Calculations on gaseous Rh(O2CH) (name: (formato)rhodium) with CCSD(T)//ωB97X-D3(BJ) (remark: not checked against measurements; a ground state's spin is unsure) yield an EA (adiabatic) of 1.09 eV and an anion vertical electron detachment energy (VEDE) of 1.48 eV.
Calculations on gaseous OsO3F (name: fluorotrioxoosmium) with ωB97M-V//ωB97X-D3(BJ) (remark: not checked against measurements) yield an EA (adiabatic) of 3.24 eV and an anion vertical electron detachment energy (VEDE) of 4.14 eV.
With ωB97M-V//ωB97X-D3(BJ), we obtain for gaseous MoOCl2(NMe3) (name: dichlorooxo(trimethylamine)molybdenum) (remark: not checked against measurements; a ground state's spin is unsure) an EA (adiabatic) of 1.17 eV.
Calculations on gaseous ZrF2(NMe2)2 (name: bis(dimethylamido)difluorozirconium) with PBE0-D3(BJ)//ωB97X-D3(BJ) (remark: not checked against measurements; the ion is at best metastable; a dipole-bound anion wouldn't show in this basis) yield an EA (adiabatic) of -0.08 eV.
Calculations on gaseous PMe2(NCO) (name: (isocyanato)dimethylphosphine) with ωB97M-V//ωB97X-D3(BJ) (remark: not checked against measurements; the ion is at best metastable; a dipole-bound anion wouldn't show in this basis) yield an adiabatic EA with the anion optimized to a complex of weakly interacting fragments of -0.01 eV.
With r²SCAN-D4//ωB97X-D3(BJ), we obtain for gaseous NEt (name: ethylnitrene) (remark: this method's mean absolute error is over its lab check's limit) an EA (adiabatic) of 0.29 eV.
With ωB97M-V//ωB97X-D3(BJ), we obtain for gaseous Ge(NHMe)3 (name: tris(methylamido)germanium) (remark: not checked against measurements) an EA (adiabatic) of 1.67 eV.
Calculations on gaseous NO3 (name: the neutral radical of the nitrato ligand) with ωB97M-V//ωB97X-D3(BJ) yield an EA (adiabatic) of 4.04 eV.
Calculations on gaseous CF3CH2OCF2CHF2 (name: 1,1,2,2-tetrafluoroethyl 2,2,2-trifluoroethyl ether) with PBE0-D3(BJ)//ωB97X-D3(BJ) (remark: not checked against measurements) yield an adiabatic EA with the anion optimized to a complex of weakly interacting fragments of 0.86 eV and a vertical detachment energy (VDE) of the anion as a loosely bound fragment complex of 5.21 eV.
Calculations on gaseous ScMe(OH) (name: hydroxo(methyl)scandium) with ωB97M-V//ωB97X-D3(BJ) (remark: not checked against measurements) yield an EA (adiabatic) of 0.68 eV.
With ωB97M-V//ωB97X-D3(BJ), we obtain for gaseous C6H5Br (name: bromobenzene) (remark: not checked against measurements) an EA (adiabatic) of 0.04 eV and an anion vertical electron detachment energy (VEDE) of 2.39 eV.
Calculations on gaseous C4F7O (SMILES F[C]1OC(F)(F)C(F)(F)C1(F)F) with ωB97M-V//ωB97X-D3(BJ) (remark: not checked against measurements) yield an EA (adiabatic) of 2.34 eV.